Calculated properties

We ran r2SCAN meta-GGA on Sb substituting for Cu at the Σ9 (221)[1-10] symmetric tilt grain boundary in fcc Cu (one Sb atom per 0.39 nm² of boundary, pulled along its normal at 0 K with the lateral lattice held, 80-site bicrystal 5.1 Å across at its narrowest with boundaries 12 Å apart, strain counted from the clean bicrystal's length, tension positive) and found that its normal stress at 0% elongation is -4.6 GPa, its normal stress at 3% elongation is 1.8 GPa, its normal stress at 6% elongation is 6.3 GPa, its normal stress at 9% elongation is 9.4 GPa, its normal stress at 12% elongation is 11.9 GPa and its normal stress at 13.5% elongation is 12.8 GPa.